First-principles data

Crystal & Symmetry & Functional & Cell parameter a [angstrom] & b-axis length [angstrom] & Lattice parameter c [angstrom] & Mass density [g/cc] & Mean nearest-neighbour distance [angstrom] & Cell angle beta (conventional cell) [degrees] \\
\hline
monoclinic ordered Hg₀.₂₅Zn₀.₇₅S & Cm & GGA-PBE & 14.63 & 3.927 & 6.839 & 5.007 & 2.386 & 117.6 \\